## chalcopyrite AgGaS$_{2}$ (space group I$\bar{4}$2d, #122)
PBE results
mean electron mass: 0.13 m_e